{"formula": "oxygen interstitial near the interface between monoclinic ZrO₂(001) and amorphous SiO₂", "case": "within amorphous SiO₂, 4.1 Å off interface 1, attached to 2 Si in charge state q = 0, to 2 Si in charge state q = -2", "xc": "TASK", "remark": "one site in one model; shallow levels aren't counted; includes a wider rearrangement of the stack; the defect moves or rebonds away from this site; its depth differs with its charge", "favoured charge state with the Fermi level at the valence band edge of monoclinic ZrO₂ [e]": 0.00, "stable q for EF = CBM of monoclinic ZrO₂ [e]": -2}